Calculated properties

compound	symmetry	system	functional	remark	result
Cu2RhHf3	-	film, in (110) orientation,, about 9 Å thick ({110} on the underlying cubic axes), with Ni for the outermost Cu	rev-vdW-DF2	-	density of states N(E) averaged over approximately EF ± 0.2 eV 0.852 states/eV per atom
(111)-oriented Al2Y6C surface	Fm-3m	5.5 Å film	r²SCAN+SOC	-	density of states N(E) averaged over approximately EF ± 0.2 eV 1.235 states/eV per atom
La3In2Ga2	C2/m	(010) surface, 4.1 Å film	PBEsol	-	density of states N(E) averaged over approximately EF ± 0.2 eV 1.179 states/eV per atom
(010)-oriented AgPd4 surface	Immm	7.8 Å film	r2SCAN	-	density of states N(E) averaged over approximately EF ± 0.2 eV 1.580 states/eV per atom
(110)-oriented NiMoTiHf surface	P4mm	6.7 Å film	HSE06	-	density of states N(E) averaged over approximately EF ± 0.2 eV 0.675 states/eV per atom
(100)-oriented BiPd2Ca2 surface	P4/mbm	11.6 Å film	LDA (VWN)	doubtful	density of states N(E) averaged over approximately EF ± 0.2 eV 0.432 states/eV per atom
(100)-oriented Cu3NiPt2 surface	C2/m	15.6 Å film	r2SCAN	-	density of states N(E) averaged over approximately EF ± 0.2 eV 0.620 states/eV per atom
MoIr	P4/mmm	(110) surface, 3.9 Å film	HSE06	doubtful	density of states N(E) averaged over approximately EF ± 0.2 eV 0.743 states/eV per atom
Sc2ZrN3	P-3m1	-	optB88-vdW	-	density of states N(E) averaged over approximately EF ± 0.2 eV 0.177 states/eV per atom
(100)-oriented TiLaGe surface	P4/nmm	10.3 Å film	PBEsol	-	density of states N(E) averaged over approximately EF ± 0.2 eV 1.115 states/eV per atom; spin polarization around the Fermi energy -7.48 %; largest on-site spin moment 0.444 Bohr magnetons
(100)-oriented Cu2Pd5Hf surface	I4/mmm	4.0 Å film	r2SCAN	-	density of states N(E) averaged over approximately EF ± 0.2 eV 0.210 states/eV per atom
BaZn2	Imma	(110) surface, 6.3 Å film	AM05	-	density of states N(E) averaged over approximately EF ± 0.2 eV 0.867 states/eV per atom
(010)-oriented AuFeSb4 surface	P21/c	12.8 Å film	r2SCAN	-	density of states N(E) averaged over approximately EF ± 0.2 eV 0.366 states/eV per atom; spin polarization around the Fermi energy 6.03 %; largest on-site spin moment 2.033 Bohr magnetons
SnNi6Se2	I4mm	-	PBEsol	-	density of states N(E) averaged over approximately EF ± 0.2 eV 0.632 states/eV per atom
USiSe	I4/mmm	-	r2SCAN	-	density of states N(E) averaged over approximately EF ± 0.2 eV 0.942 states/eV per atom; spin polarization around the Fermi energy 74.36 %; largest on-site spin moment 1.993 Bohr magnetons
(11-20)-oriented AuTa4C2As surface	P-6m2	8.1 Å film	HISS	-	density of states N(E) averaged over approximately EF ± 0.2 eV 0.347 states/eV per atom